Within SevenNet-0 (machine-learned potential), the neutral gold self-interstitial in triclinic AuRbS2O8 (P-1, No. 2) (36-atom cell, from the pure elements) is found to have a defect formation energy of 0.60 eV.
Within r2SCAN meta-GGA, a neutral aluminum-on-lanthanum antisite defect in tetragonal Al8CoLa2 (P4/mmm, No. 123) (33-atom cell, from the pure elements) is found to have a defect formation energy of 2.49 eV.
Within PET-OMat-S (machine-learned potential), neutral helium at an interstitial site in trigonal RbGeVCl6 (P312, No. 149) (27-atom cell, from the pure elements) is found to have a defect formation energy of 0.15 eV.
Within DFT (PBEsol), a neutral tantalum-site vacancy in trigonal NbTaN2 (P-3m1, No. 164) (36-atom cell, from the pure elements) is found to have a defect formation energy of 2.97 eV.
A neutral C vacancy (site 2 of 2) in V8GaC4 (P-1) (26-atom cell, from the pure elements) was studied in DFT (PBEsol), where its defect formation energy equals 2.51 eV.
A neutral Mo-on-Pd antisite in MoPd12 (Im-3) (26-atom cell, Pd-rich) was studied in BEEF-vdW (remark: doubtful: it includes the strain energy of another functional's geometry), where its defect formation energy equals -0.28 eV.
Neutral helium at an interstitial site in hexagonal strontium oxychloride (P63mc, No. 186) (44-atom cell, from the pure elements) was studied in r2SCAN+D4, where its defect formation energy equals 0.12 eV.
A neutral antimony-site vacancy (site 4 of 4) in triclinic Ga6InSb7 (P1, No. 1) (28-atom cell, from the pure elements) was studied in HSE06 hybrid DFT (remark: doubtful: it includes the strain energy of another functional's geometry), where its defect formation energy equals 3.04 eV.
A neutral P vacancy (site 2 of 3) in Ga6NP5 (C222) (24-atom cell, from the pure elements) was studied in revTPSS (remark: doubtful: it includes the strain energy of another functional's geometry), where its defect formation energy equals 2.70 eV.
A neutral nitrogen-site vacancy in trigonal Y4CNS2 (P-3m1, No. 164) (32-atom cell, from the pure elements) was studied in r2SCAN meta-GGA, where its defect formation energy equals 4.71 eV.
Within DFT (PBEsol), a neutral silicon-site vacancy in tetragonal CuHf4Si (P4/mcc, No. 124) (24-atom cell, from the pure elements) is found to have a defect formation energy of 3.63 eV.
Within r2SCAN meta-GGA, a neutral sulfur-site vacancy (site 4 of 7) in monoclinic Zn4Cd3S7 (Cm, No. 8) (28-atom cell, from the pure elements) is found to have a defect formation energy of 2.79 eV.
A neutral rhodium-site vacancy (site 2 of 4) in monoclinic Rh8LaMg3 (Cm, No. 8) (36-atom cell, from the pure elements) was studied in r2SCAN+SOC (remark: doubtful: it includes the strain energy of another functional's geometry), where its defect formation energy equals 1.32 eV.
Within r2SCAN+SOC, a neutral gold-on-palladium antisite defect (site 2 of 5) in tetragonal AuPd14Nb (P4/mmm, No. 123) (32-atom cell, from the pure elements) is found to have a defect formation energy of -0.28 eV.
A neutral palladium-on-tantalum antisite defect in rhombohedral PdTa2C (R-3m, No. 166) (28-atom cell, from the pure elements) was studied in MS1 (remark: doubtful: it includes the strain energy of another functional's geometry), where its defect formation energy equals 1.72 eV.
Within r2SCAN+SOC, a neutral Pt-on-Ge antisite (site 1 of 3) in Sr2PtZn3Ge4 (P-4m2) (30-atom cell, from the pure elements) (remark: doubtful: it includes the strain energy of another functional's geometry) is found to have a defect formation energy of -0.79 eV.
A neutral lead-site vacancy (site 1 of 2) in orthorhombic Pb3SrS4 (Cmmm, No. 65) (32-atom cell, from the pure elements) was studied in SOGGA (remark: doubtful: it includes the strain energy of another functional's geometry), where its defect formation energy equals 3.09 eV.
Within AM05, a neutral Ar interstitial in RbKSr2I6 (R3) (30-atom cell, from the pure elements) (remark: doubtful: it includes the strain energy of another functional's geometry) is found to have a defect formation energy of 0.46 eV.
A neutral nitrogen-site vacancy in cubic CoK3N6O12 (Fm-3, No. 202) (44-atom cell, from the pure elements) was studied in DFT (PBEsol), where its defect formation energy equals 1.45 eV.
Within OFR2, neutral hydrogen at an interstitial site in rhombohedral IrSc6O12 (R-3, No. 148) (38-atom cell, from the pure elements) (remark: doubtful: it includes the strain energy of another functional's geometry) is found to have a defect formation energy of -0.67 eV.
A neutral silicon-site vacancy in trigonal ZrSiC2 (P3m1, No. 156) (36-atom cell, from the pure elements) was studied in r2SCAN-L (remark: doubtful: it includes the strain energy of another functional's geometry), where its defect formation energy equals 5.75 eV.
Neutral oxygen at an interstitial site in trigonal Al2CrHf3C2 (P3m1, No. 156) (32-atom cell, from the pure elements) was studied in mBEEF (remark: doubtful: it includes the strain energy of another functional's geometry), where its defect formation energy equals -4.30 eV.
Within MACE-MPA-0 (machine-learned potential), neutral krypton at an interstitial site in trigonal PdCsO6I (P312, No. 149) (27-atom cell, from the pure elements) is found to have a defect formation energy of 1.65 eV.
Within SevenNet-0 (machine-learned potential), a neutral aluminum-on-gallium antisite defect in monoclinic AlGaB2P4 (Pm, No. 6) (64-atom cell, from the pure elements) is found to have a defect formation energy of -0.14 eV.
Within optB88-vdW, a neutral cadmium-site vacancy (site 1 of 2) in orthorhombic Zn2Cd3S5 (Imm2, No. 44) (30-atom cell, from the pure elements) (remark: doubtful: it includes the strain energy of another functional's geometry) is found to have a defect formation energy of 3.66 eV.
A neutral aluminum-site vacancy (site 3 of 3) in tetragonal Al3GaCu2 (P-4m2, No. 115) (48-atom cell, from the pure elements) was studied in MACE-MPA-0 (machine-learned potential), where its defect formation energy equals 1.55 eV.
A neutral Te-on-Se antisite (site 2 of 5) in Cd8Se7Te (Pm) (32-atom cell, from the pure elements) was studied in r2SCAN meta-GGA, where its defect formation energy equals 0.45 eV.
The neutral indium self-interstitial in triclinic Ga2In2Se5Te (P1, No. 1) (30-atom cell, from the pure elements) was studied in rVV10, where its defect formation energy equals 0.39 eV.
Within r2SCAN meta-GGA, a neutral germanium-site vacancy in rhombohedral CuGeAsTe (R3m, No. 160) (28-atom cell, from the pure elements) is found to have a defect formation energy of 0.92 eV.
A neutral B interstitial in Ti5Nb3C4 (Cm) (24-atom cell, from the pure elements) was studied in HSE06 hybrid DFT (remark: doubtful: it includes the strain energy of another functional's geometry), where its defect formation energy equals -1.35 eV.
A neutral La vacancy (next to 7 Pt) in La4Pt3Au (Pmm2) (32-atom cell, from the pure elements) was studied in DFT (PBEsol), where its defect formation energy equals 3.20 eV.
A neutral In vacancy (site 1 of 2) in In2NAs (Pmc21) (32-atom cell, from the pure elements) was studied in r2SCAN+SOC, where its defect formation energy equals 3.79 eV.